{"formula": "Mg3MnO4", "sg": "Pm-3m", "case": "double counting: following, kelvin: 600", "xc": "PBEsol+DMFT at 600 K", "relative DMFT spectral weight of the magnetic ions at the poorer gap edge (taken as 0 for no gap or a gap set by a wide band) [%]": 0.00}
{"formula": "CoMg3O4", "sg": "R-3m", "case": "double counting: following, kelvin: 600", "xc": "r2SCAN+DMFT at 600 K", "relative DMFT spectral weight of the magnetic ions at the poorer gap edge (taken as 0 for no gap or a gap set by a wide band) [%]": 68}
{"formula": "CrF3O3RbV", "sg": "P21/m", "case": "double counting: following, kelvin: 600", "xc": "r2SCAN+DMFT at 600 K", "relative DMFT spectral weight of the magnetic ions at the poorer gap edge (taken as 0 for no gap or a gap set by a wide band) [%]": 7}
{"formula": "orthorhombic CuO2Sr", "case": "double counting: following, kelvin: 600", "xc": "r2SCAN+DMFT at 600 K", "relative DMFT spectral weight of the magnetic ions at the poorer gap edge (taken as 0 for no gap or a gap set by a wide band) [%]": 44}